Simulation summary

* (112̄0)-oriented N₃Ti₄ surface (space group R3̄m, no. 166), thickness t = 4.5 Å: r2SCAN specific surface energy 2.81 J m-2
* (100)-oriented AuCaCuGe₂ surface (space group I4̄m2, no. 119), thickness t = 8.5 Å: PBEsol specific surface energy 1.00 J m-2
* (100)-oriented CdLi₂S₄Si surface (space group I4̄, no. 82), thickness t = 5.6 Å: PBEsol specific surface energy 0.47 J m-2
* (112̄0)-oriented ordered AlAs₀.₅Sb₀.₅ surface (space group P3m1, no. 156), thickness t = 10.4 Å: r²SCAN+D3(BJ)+SOC (remark: doubtful: it includes the strain energy of another functional's geometry) specific surface energy 0.71 J m-2